Crystal & Case & Theory & ⟨r(Hg–N_ring)⟩ [Å] & Mean mercury–oxygen distance for coordinated OH⁻ [Å] & Mean Hg–O(aqua) distance [Å] & Number of H-bonds donated to outer-shell waters & H-bond count with outer waters (solute as acceptor) \\
\hline
[Hg(C$_3$H$_4$N$_2$)(OH)(H$_2$O)$_2$]+ in water & seesaw, singlet, ligand bound by 1 ring N, protonated at ring N; ligand, in any protonation state: imidazole & B3LYP-D4/C-PCM with 12 explicit outer waters & 2.064 & 2.024 & 2.752 & 6 & 4 \\